{"formula": "amorphous InGaZnO4 quenched at 270 K/ps", "case": "In atom (with a share of the trapped electrons; neighbours O at 2.15, 2.20, 2.20, 2.21 and 2.56 Å; nearest metal In at 2.80 Å; 4.25 Å from the defect) at interstitial H (charge -1; as a hydroxyl; nearest metals Ga at 2.3 Å, Ga at 2.8 Å, In at 3.3 Å, In at 3.3 Å and In at 3.6 Å)", "xc": "r2SCAN meta-GGA", "remark": "not checked against measurements; a learned potential made the glass; metals trap two of the electrons, and in HSE06 such forms are almost never as stable as charge +1; without the cell's charged background, about 0.2 eV higher per unit of positive charge; with the core hole its sign may differ", "In 1s binding energy shift in the initial-state approximation, relative to the In mean in the pristine film [eV]": 0.17, "initial-state In 1s core-level binding energy shift relative to the same atom in the defect-free structure [eV]": 0.12}
{"formula": "amorphous In-Ga-Zn oxide (In:Ga:Zn = 2:1:1)", "case": "In atom (with a share of the trapped electrons; neighbours O at 2.07, 2.16 and 2.28 Å; nearest metal In at 3.08 Å; 2.8 Å from the defect) at an O vacancy holding one H (charge -1; as H on metal; the missing O was bonded to 3 In and 1 Zn; nearest metals Zn at 1.8 Å, In at 2.2 Å, In at 2.7 Å, In at 2.8 Å and In at 3.4 Å)", "xc": "r2SCAN meta-GGA", "remark": "not checked against measurements; a learned potential made the glass; it may ionize in a larger cell; metals trap two of the electrons, and in HSE06 such forms are almost never as stable as charge +1; without the cell's charged background, about 0.2 eV higher per unit of positive charge; with the core hole its sign may differ", "In 1s binding energy shift in the initial-state approximation, relative to the In mean in the pristine film [eV]": 0.63, "initial-state In 1s core-level binding energy shift relative to the same atom in the defect-free structure [eV]": 0.73}
{"formula": "amorphous multicomponent oxide with In, Ga and Zn cations in a mole ratio of 10:1:1", "case": "In atom (bonded to 6 O; 3.54 Å from the defect) at an O vacancy holding one H (charge -1; as H on metal; the missing O was bonded to 4 In; nearest metals In at 2.2 Å, In at 2.2 Å, In at 2.2 Å, In at 2.3 Å and In at 3.6 Å)", "xc": "r2SCAN meta-GGA", "remark": "not checked against measurements; a learned potential made the glass; it may ionize in a larger cell; metals trap two of the electrons, and in HSE06 such forms are almost never as stable as charge +1; without the cell's charged background, about 0.2 eV higher per unit of positive charge; with the core hole its sign may differ", "In 1s binding energy shift in the initial-state approximation, relative to the In mean in the pristine film [eV]": -0.50, "initial-state In 1s core-level binding energy shift relative to the same atom in the defect-free structure [eV]": 0.04}
{"formula": "amorphous multicomponent oxide with In, Ga and Zn cations in a mole ratio of 2:1:3", "case": "In atom (with a share of the trapped electrons; neighbours O at 2.15, 2.31, 2.35 and 2.40 Å; nearest metal Zn at 2.76 Å; 4.5 Å from the defect) at interstitial H (charge -1; as a hydroxyl; nearest metals Zn at 2.4 Å, Zn at 2.6 Å, In at 2.7 Å, In at 2.7 Å and Zn at 2.8 Å)", "xc": "r2SCAN meta-GGA", "remark": "not checked against measurements; a learned potential made the glass; it may ionize in a larger cell; metals trap two of the electrons, and in HSE06 such forms are almost never as stable as charge +1; includes a lasting rearrangement of the glass; without the cell's charged background, about 0.2 eV higher per unit of positive charge; with the core hole its sign may differ", "In 1s binding energy shift in the initial-state approximation, relative to the In mean in the pristine film [eV]": 0.03, "initial-state In 1s core-level binding energy shift relative to the same atom in the defect-free structure [eV]": 0.10}
{"formula": "amorphous multicomponent oxide with In, Ga and Zn cations in a mole ratio of 2:1:2", "case": "In atom (bonded to 5 O; 2.50 Å from the defect) at interstitial H (charge +1; as a hydroxyl; nearest metals Zn at 2.4 Å, In at 2.5 Å, Ga at 2.5 Å, Ga at 2.5 Å and Zn at 2.6 Å)", "xc": "r2SCAN meta-GGA", "remark": "not checked against measurements; a learned potential made the glass; without the cell's charged background, about 0.2 eV higher per unit of positive charge; with the core hole its sign may differ", "In 1s binding energy shift in the initial-state approximation, relative to the In mean in the pristine film [eV]": -0.02, "initial-state In 1s core-level binding energy shift relative to the same atom in the defect-free structure [eV]": 0.19}
{"formula": "amorphous multicomponent oxide with In, Ga and Zn cations in a mole ratio of 5:1:6", "case": "In atom (bonded to 5 O; 2.94 Å from the defect) at interstitial H (charge -1; as a hydroxyl; nearest metals In at 2.2 Å, Zn at 2.4 Å, Zn at 2.5 Å, In at 2.5 Å and In at 2.9 Å)", "xc": "r2SCAN meta-GGA", "remark": "not checked against measurements; a learned potential made the glass; metals trap two of the electrons, and in HSE06 such forms are almost never as stable as charge +1; includes a lasting rearrangement of the glass; without the cell's charged background, about 0.2 eV higher per unit of positive charge; with the core hole its sign may differ", "In 1s binding energy shift in the initial-state approximation, relative to the In mean in the pristine film [eV]": 0.07, "initial-state In 1s core-level binding energy shift relative to the same atom in the defect-free structure [eV]": 0.08}
{"formula": "a-InZnO (In:Zn = 1:2)", "case": "In atom (bonded to 5 O; to 6 O without the defect; 2.35 Å from the defect) at an O vacancy (charge +2; the missing O was bonded to 3 In and 1 Zn; nearest metals In at 2.3 Å, Zn at 2.5 Å, In at 2.7 Å, In at 3.2 Å and In at 3.3 Å)", "xc": "r2SCAN meta-GGA", "remark": "not checked against measurements; a learned potential made the glass; without the cell's charged background, about 0.2 eV higher per unit of positive charge; with the core hole its sign may differ", "In 1s binding energy shift in the initial-state approximation, relative to the In mean in the pristine film [eV]": 0.15, "initial-state In 1s core-level binding energy shift relative to the same atom in the defect-free structure [eV]": 0.45}
{"formula": "amorphous multicomponent oxide with In, Ga and Zn cations in a mole ratio of 3:1:1", "case": "In atom (bonded to 6 O; 3.89 Å from the defect) at an O vacancy holding one H (charge -1; as H on metal; the missing O was bonded to 3 In and 1 Ga; nearest metals Ga at 1.4 Å, In at 2.0 Å, In at 2.5 Å, In at 3.6 Å and Ga at 3.9 Å)", "xc": "r2SCAN meta-GGA", "remark": "not checked against measurements; a learned potential made the glass; metals trap two of the electrons, and in HSE06 such forms are almost never as stable as charge +1; without the cell's charged background, about 0.2 eV higher per unit of positive charge; with the core hole its sign may differ", "In 1s binding energy shift in the initial-state approximation, relative to the In mean in the pristine film [eV]": -0.04, "initial-state In 1s core-level binding energy shift relative to the same atom in the defect-free structure [eV]": -0.29}
{"formula": "a-InGaO (In:Ga = 1:1)", "case": "In atom (bonded to 6 O; 3.54 Å from the defect) at interstitial H (charge -1; as H on metal; nearest metals Ga at 1.6 Å, Ga at 2.0 Å, Ga at 2.8 Å, In at 3.2 Å and In at 3.2 Å)", "xc": "r2SCAN meta-GGA", "remark": "not checked against measurements; a learned potential made the glass; usually not the lowest form at this charge; without the cell's charged background, about 0.2 eV higher per unit of positive charge; with the core hole its sign may differ", "In 1s binding energy shift in the initial-state approximation, relative to the In mean in the pristine film [eV]": 0.24, "initial-state In 1s core-level binding energy shift relative to the same atom in the defect-free structure [eV]": -0.02}
{"formula": "a-InZnO (In:Zn = 1:1)", "case": "In atom (bonded to 5 O; to 6 O without the defect; 2.69 Å from the defect) at an O vacancy (charge 0; the missing O was bonded to 3 In; nearest metals In at 1.8 Å, In at 1.9 Å, In at 2.7 Å, Zn at 3.0 Å and Zn at 3.3 Å)", "xc": "r2SCAN meta-GGA", "remark": "not checked against measurements; a learned potential made the glass; with the core hole its sign may differ", "In 1s binding energy shift in the initial-state approximation, relative to the In mean in the pristine film [eV]": 0.16, "initial-state In 1s core-level binding energy shift relative to the same atom in the defect-free structure [eV]": 0.27}
{"formula": "a-InZnO (In:Zn = 2:1)", "case": "In atom (bonded to 5 O; 2.97 Å from the defect) at interstitial H (charge -1; as H on metal; nearest metals Zn at 1.6 Å, Zn at 1.7 Å, In at 3.0 Å, Zn at 3.3 Å and In at 3.4 Å)", "xc": "r2SCAN meta-GGA", "remark": "not checked against measurements; a learned potential made the glass; usually not the lowest form at this charge; without the cell's charged background, about 0.2 eV higher per unit of positive charge; with the core hole its sign may differ", "In 1s binding energy shift in the initial-state approximation, relative to the In mean in the pristine film [eV]": -0.13, "initial-state In 1s core-level binding energy shift relative to the same atom in the defect-free structure [eV]": 0.01}
{"formula": "amorphous In-Ga-Zn oxide (In:Ga:Zn = 1:4:1)", "case": "In atom (bonded to 5 O; to 6 O without the defect; 3.95 Å from the defect) at an O vacancy holding one H (charge +1; as H on metal; the missing O was bonded to 1 In and 2 Ga; nearest metals Zn at 2.0 Å, In at 2.3 Å, Ga at 2.7 Å, Ga at 3.1 Å and Ga at 3.4 Å)", "xc": "r2SCAN meta-GGA", "remark": "not checked against measurements; a learned potential made the glass; includes a lasting rearrangement of the glass; without the cell's charged background, about 0.2 eV higher per unit of positive charge; with the core hole its sign may differ", "In 1s binding energy shift in the initial-state approximation, relative to the In mean in the pristine film [eV]": 0.01, "initial-state In 1s core-level binding energy shift relative to the same atom in the defect-free structure [eV]": 0.07}
{"formula": "amorphous multicomponent oxide with In, Ga and Zn cations in a mole ratio of 3:1:2", "case": "In atom (bonded to 6 O; 3.42 Å from the defect) at an O vacancy (charge +2; the missing O was bonded to 3 In and 1 Zn; nearest metals Zn at 1.9 Å, In at 2.3 Å, In at 2.4 Å, In at 2.6 Å and In at 3.4 Å)", "xc": "r2SCAN meta-GGA", "remark": "not checked against measurements; a learned potential made the glass; includes a lasting rearrangement of the glass; without the cell's charged background, about 0.2 eV higher per unit of positive charge; with the core hole its sign may differ", "In 1s binding energy shift in the initial-state approximation, relative to the In mean in the pristine film [eV]": -0.26, "initial-state In 1s core-level binding energy shift relative to the same atom in the defect-free structure [eV]": -0.15}
{"formula": "amorphous multicomponent oxide with In, Ga and Zn cations in a mole ratio of 5:1:3", "case": "In atom (with a share of the trapped electrons; neighbours O at 2.14, 2.18 and 2.20 Å; nearest metal In at 2.84 Å; 4.04 Å from the defect) at interstitial H (charge -1; as a hydroxyl; nearest metals Zn at 2.5 Å, Zn at 2.6 Å, Zn at 2.6 Å, In at 2.9 Å and In at 2.9 Å)", "xc": "r2SCAN meta-GGA", "remark": "not checked against measurements; a learned potential made the glass; metals trap two of the electrons, and in HSE06 such forms are almost never as stable as charge +1; includes a lasting rearrangement of the glass; without the cell's charged background, about 0.2 eV higher per unit of positive charge; with the core hole its sign may differ", "In 1s binding energy shift in the initial-state approximation, relative to the In mean in the pristine film [eV]": 0.60, "initial-state In 1s core-level binding energy shift relative to the same atom in the defect-free structure [eV]": 0.45}
{"formula": "amorphous In-Ga-Zn oxide (In:Ga:Zn = 1:1:2)", "case": "In atom (with a share of the trapped electrons; neighbours O at 2.11, 2.23, 2.24, 2.32 and 2.32 Å; nearest metal In at 2.86 Å; 3.62 Å from the defect) at an O vacancy holding one H (charge -1; as H on metal; the missing O was bonded to 1 In and 2 Zn; nearest metals Zn at 1.9 Å, Zn at 2.3 Å, Zn at 2.9 Å, In at 2.9 Å and Zn at 3.3 Å)", "xc": "r2SCAN meta-GGA", "remark": "not checked against measurements; a learned potential made the glass; it may ionize in a larger cell; metals trap two of the electrons, and in HSE06 such forms are almost never as stable as charge +1; includes a lasting rearrangement of the glass; without the cell's charged background, about 0.2 eV higher per unit of positive charge; with the core hole its sign may differ", "In 1s binding energy shift in the initial-state approximation, relative to the In mean in the pristine film [eV]": 0.01, "initial-state In 1s core-level binding energy shift relative to the same atom in the defect-free structure [eV]": 0.03}
{"formula": "amorphous In-Ga-Zn oxide (In:Ga:Zn = 2:2:1)", "case": "In atom (bonded to 5 O; 3.66 Å from the defect) at interstitial H (charge +1; as a hydroxyl; nearest metals Zn at 2.3 Å, Zn at 2.5 Å, In at 2.7 Å, Ga at 2.9 Å and Ga at 3.0 Å)", "xc": "r2SCAN meta-GGA", "remark": "not checked against measurements; a learned potential made the glass; includes a lasting rearrangement of the glass; without the cell's charged background, about 0.2 eV higher per unit of positive charge; with the core hole its sign may differ", "In 1s binding energy shift in the initial-state approximation, relative to the In mean in the pristine film [eV]": 0.09, "initial-state In 1s core-level binding energy shift relative to the same atom in the defect-free structure [eV]": 0.30}
{"formula": "a-InGaO (In:Ga = 2:1)", "case": "In atom (bonded to 6 O; to 5 O without the defect; 2.37 Å from the defect) at interstitial H (charge -1; as a hydroxyl; nearest metals In at 2.4 Å, In at 2.5 Å, In at 2.6 Å, Ga at 2.8 Å and In at 3.1 Å)", "xc": "r2SCAN meta-GGA", "remark": "not checked against measurements; a learned potential made the glass; the structure isn't a minimum in HSE06; it may ionize in a larger cell; metals trap two of the electrons, and in HSE06 such forms are almost never as stable as charge +1; without the cell's charged background, about 0.2 eV higher per unit of positive charge; with the core hole its sign may differ", "In 1s binding energy shift in the initial-state approximation, relative to the In mean in the pristine film [eV]": -0.54, "initial-state In 1s core-level binding energy shift relative to the same atom in the defect-free structure [eV]": -0.22}
{"formula": "a-InZnO (In:Zn = 1:3)", "case": "In atom (bonded to 6 O; 3.92 Å from the defect) at an O vacancy (charge +2; the missing O was bonded to 1 In and 3 Zn; nearest metals Zn at 2.0 Å, Zn at 2.3 Å, In at 2.6 Å, Zn at 2.7 Å and Zn at 3.3 Å)", "xc": "r2SCAN meta-GGA", "remark": "not checked against measurements; a learned potential made the glass; without the cell's charged background, about 0.2 eV higher per unit of positive charge; with the core hole its sign may differ", "In 1s binding energy shift in the initial-state approximation, relative to the In mean in the pristine film [eV]": -0.24, "initial-state In 1s core-level binding energy shift relative to the same atom in the defect-free structure [eV]": -0.06}
{"formula": "a-InGaO (In:Ga = 1:2)", "case": "In atom (bonded to 5 O; 3.67 Å from the defect) at an O vacancy (charge 0; the missing O was bonded to 2 In and 2 Ga; nearest metals Ga at 1.8 Å, In at 1.8 Å, Ga at 2.2 Å, In at 2.8 Å and Ga at 3.5 Å)", "xc": "r2SCAN meta-GGA", "remark": "not checked against measurements; a learned potential made the glass; includes a lasting rearrangement of the glass; with the core hole its sign may differ", "In 1s binding energy shift in the initial-state approximation, relative to the In mean in the pristine film [eV]": 0.20, "initial-state In 1s core-level binding energy shift relative to the same atom in the defect-free structure [eV]": 0.26}
{"formula": "amorphous multicomponent oxide with In, Ga and Zn cations in a mole ratio of 2:3:1", "case": "In atom (bonded to 5 O; to 6 O without the defect; 2.26 Å from the defect) at an O vacancy (charge 0; the missing O was bonded to 1 In and 2 Ga; nearest metals Ga at 1.5 Å, Ga at 1.5 Å, In at 2.3 Å, Ga at 2.7 Å and Ga at 3.5 Å)", "xc": "r2SCAN meta-GGA", "remark": "not checked against measurements; a learned potential made the glass; with the core hole its sign may differ", "In 1s binding energy shift in the initial-state approximation, relative to the In mean in the pristine film [eV]": 0.70, "initial-state In 1s core-level binding energy shift relative to the same atom in the defect-free structure [eV]": 0.43}
{"formula": "amorphous In-Ga-Zn oxide (In:Ga:Zn = 4:1:1)", "case": "In atom (bonded to 5 O; 3.91 Å from the defect) at an O vacancy holding two H (charge +2; as one H on metal and a hydroxyl; the missing O was bonded to 3 In and 1 Zn; nearest metals Zn at 1.9 Å, In at 2.1 Å, In at 2.2 Å, In at 2.4 Å and In at 3.6 Å)", "xc": "r2SCAN meta-GGA", "remark": "not checked against measurements; a learned potential made the glass; without the cell's charged background, about 0.2 eV higher per unit of positive charge; with the core hole its sign may differ", "In 1s binding energy shift in the initial-state approximation, relative to the In mean in the pristine film [eV]": 0.32, "initial-state In 1s core-level binding energy shift relative to the same atom in the defect-free structure [eV]": -0.01}